At the PBE0-D3(BJ) level, gaseous AlMe2(nBu) shows a dipole moment of 0.90 D, an E(HOMO) of -6.96 eV, a computed H-L gap of 6.67 eV, a ZPE correction to the electronic energy of 505.6 kJ mol⁻¹, a standard-state entropy at 298 K of 436 J/(mol K) and a harmonic frequency of the mode with the highest IR intensity of 746 cm^-1. According to r2SCAN ΔSCF on r2SCAN+rVV10 geometries, a surface Zn atom (bonded to 3 O, and to Cl of the adsorbate; 1.7 Å below the adsorbate-free surface's top heavy atom) beside intact adsorbed MoO2Cl2 on bare a-InGaZnO$_4$ (coverage 0.86 × 10¹⁴ cm⁻²) (remark: its lab check passed, but had no case like this; one small patch, and a learned potential made the glass; partly dissociated, with a bond stretched by over 18%; its calibration, in a metal, may not carry over; at best metastable, as a reacted form is lower) has a Zn 2p3/2 binding energy (referenced to the vacuum level of the adsorbate-free surface, calibrated to one measured line) of 1027.79 eV. At the rev-vdW-DF2 level, Nb in place of one Si atom 4.4 Å below the Co/Si-terminated CoSi(100) surface (remark: this method missed its lab check on pure metals; the clean slab may be magnetic) shows a substitution energy of Nb for Si relative to bulk Nb and bulk Si of 1.36 eV. According to transition-state theory on optB88-vdW//r2SCAN+rVV10, the reaction benzotriazole → C6H4N3* + H* (by N-H scission) on amorphous HfO2 with 6.7 OH per nm² (1.19 nm² cell, gas at 10 Pa) (remark: r2SCAN+rVV10 missed its lab check on sticking probabilities; one patch of a glass that a learned potential made; the product can fall back, so it assumes a further step that takes 1 s) has a log10 of the net turnover frequency in s⁻¹ at 150 °C, neglecting competing reactions of -1.7, a log10 of the net turnover frequency in s⁻¹ at 250 °C, neglecting competing reactions of -1.7, a log10 of the net turnover frequency in s⁻¹ at 350 °C, neglecting competing reactions of -3.4 and a log10 of the net turnover frequency in s⁻¹ at 450 °C, neglecting competing reactions of -5.0. At the ωB97M-V//ωB97X-D3(BJ) level, the gas-phase dissociation TiCl3(SMe)⁻ → TiCl3⁻ + SMe (remark: not checked against measurements; unsure, as CCSD(T) disagrees) shows an energy of dissociation at 0 K of 3.11 eV. At the r2SCAN-D4//ωB97X-D3(BJ) level, the gas-phase dissociative ionization e⁻ + Ga(CH2tBu)Cl2 → Ga(CH2tBu)Cl⁺ + Cl + 2 e⁻ (remark: not checked against measurements) shows a reaction threshold energy from thermochemistry at 0 K of 10.94 eV. According to a mean-field microkinetic model on optB88-vdW//rev-vdW-DF2 (worse than guessing on published processes), molybdenum thermal ALD on the Mo(110) surface by alternating MoOCl$_3$ and Si$_2$H$_6$ pulses (doses: 10 Pa for 2 s then 100 Pa for 10 s, with 5 s purges) (remark: this model missed its lab check; some by-products' volatility is assumed; self-limited growth, with solid MoSi2 favoured) has a net Mo growth per cycle at 200 °C of 2.8 atoms/nm². According to transition-state theory on r2SCAN+rVV10, the reaction MoCl5 → MoCl4* + Cl* at a full inhibitor layer of butanethiol (bound by BuSH + OH* → C4H9S* + H2O; 2.7 per nm²) on OH-terminated amorphous TiO$_2$ (4.1 OH nm⁻²) (1.46 nm² surface unit cell, gas-phase pressure of 10 Pa) (remark: not checked against measurements; from a constrained structure, not a true saddle; one patch of a glass that a learned potential made; with estimated vibrations) has a log10(ν / s⁻¹) of the reaction out of the adsorbed state at 400 °C of 13.2 and a log10 of the rate constant from the adsorbed state in s⁻¹ at 400 °C of 5.6. According to r2SCAN+rVV10, the reaction O-AlCl2* + H2O + H2O → O-AlCl(OH)* + HCl + H2O (co-reactant's ligand exchange; following O-H* + AlCl3 → O-AlCl2* + HCl; the grafted Al is bonded to one O and one OH of the surface) on α-cristobalite SiO$_2$(101) with 4.9 Q3 silanols (single Si-OH) per nm² (cell cross-section 1.63 nm² parallel to the surface) (remark: the saddle covers only part of the step) has a ΔE$_{ZPE}$ of the intrinsic activation barrier (adsorbed state → TS) of -0.08 eV and a ΔE$_{ZPE}$ of the TS with respect to the separated reactants of 0.13 eV. At the LAK + Landauer transport level, the Zn-decorated (11-23)[1-100] symmetric tilt grain boundary in hcp Ru (substituted for Ru, areal solute concentration 3.63 atoms/nm²) (remark: the same calculation in r2SCAN missed its lab check on pure metals' clean boundaries; may not be converged) shows an increase in resistance-area product over the clean boundary of 0.021 fΩ m², a specific resistance (resistance × area) of 0.678 fΩ m², an average electron reflection coefficient of 54.2 % and a Landauer conductance per unit area of 0.7999 ×10¹⁵ S/m². At the r²SCAN level, F on O's site next to Ti on Hf's site in HfSiO4 in I41/amd (charge +1, Cs symmetry, atom: the defect's F, with 1 Si and 1 Hf as neighbours) shows a single-atom spring constant k$_{max}$ along the stiffest direction with all other atoms clamped of 27.6 eV/Å², an intermediate principal value of the onsite force-constant tensor Φ$_{ii}$ (all other atoms clamped) of 5.95 eV/Å² and a self-force constant along the softest principal axis with the rest of the lattice frozen of 3.39 eV/Å². At the HSE06-D3//r2SCAN+rVV10 level, CO adsorbed on a bare AlN(10-10) slab (molecularly adsorbed at 1.08 per nm²) (remark: not checked against measurements) shows a ΔE$_{ads}$ (negative means binding) of -0.85 eV. According to PBEsol on HSE06 geometries, fluorine replacing carbon in 4H-SiC in P6$_3$mc, No. 186 (4H, k site of the C sublattice, charge state 0 with S = 1/2, near-Cs symmetry) has a N↑ − N↓ summed over all C atoms of 0.30 electrons, a N↑ − N↓ summed over all F atoms of 0.02 electrons and a N↑ − N↓ summed over all Si atoms of 0.68 electrons. According to PBEsol (partly with r2SCAN force constants) + T-matrix and Boltzmann transport, beryllium replacing aluminum in alpha-Al$_2$O$_3$ (1E20 defects/cm3 of charge -1, Be relaxes away from the ideal site, phonon scattering by carriers not included) (remark: the same calculation in r2SCAN missed its lab check on dopants that give free carriers) has a mean phonon-defect scattering rate τ⁻¹ at 2 THz from the mass perturbation V$_M$ alone of 0.034 ns⁻¹, a mean phonon-defect scattering rate τ⁻¹ at 3 THz from the mass perturbation V$_M$ alone of 0.17 ns⁻¹, a mean phonon-defect scattering rate τ⁻¹ at 4 THz from the mass perturbation V$_M$ alone of 0.56 ns⁻¹, a mean phonon-defect scattering rate τ⁻¹ at 6 THz from the mass perturbation V$_M$ alone of 3.3 ns⁻¹, a mean phonon-defect scattering rate τ⁻¹ at 8 THz from the mass perturbation V$_M$ alone of 15 ns⁻¹ and a mean phonon-defect scattering rate τ⁻¹ at 12 THz from the mass perturbation V$_M$ alone of 23 ns⁻¹. At the a mean-field microkinetic model on r2SCAN+rVV10//rev-vdW-DF2 (worse than guessing on published processes) level, thermal ALD of Ni2Si on Ni-terminated δ-Ni2Si(100) (axes b < a < c) from Ni(iPr-dad)2, then SiH2Cl2 (doses: 10 Pa for 2 s then 100 Pa for 10 s, with 5 s purges, iPr-dad: 1,4-diisopropyl-1,4-diazabutadiene) (remark: this model missed its lab check; growth from the precursor alone may be false; the model has no sink for the precursor's carbon, so any that stays limits growth; some by-products' volatility is assumed; self-limited growth, off the film's composition; growth that counts as self-limited may still rise with the dose) shows a net Ni growth per cycle at 400 °C of 6.2 atoms/nm² and a net Si growth per cycle at 400 °C of 12 atoms/nm². According to DLPNO-CCSD(T)/CBS//B3LYP-D4 plus ωB97M-V/SMD solvation, Si-N bond breaking in silicon nitride (modeled by the cluster Si(OH)$_3$-NH$_2$) by an aqueous F⁻/NH$_4$⁺ etchant (explicit solvation by 3 extra waters, 1 molar etchant in preassociated form, associative channel) (remark: this method missed its lab check) has a Gibbs energy change ΔG for forming the prereaction complex from the separated reactants at 25 °C of 27.9 kJ mol⁻¹, a ΔG at 25 °C from the separated reactants to the first transition state (Si–F bond formation with hydrogen transfer) of 46.0 kJ mol⁻¹, a relative Gibbs energy of the intermediate adduct (25 °C, separated reactants taken as zero) of -19.6 kJ mol⁻¹, a relative free energy of TS2 at 25 °C (Si-N cleavage, separated reactants taken as zero) of -4.3 kJ mol⁻¹ and a ΔG of the product complex vs. separated reactants (25 °C) of -20.2 kJ mol⁻¹.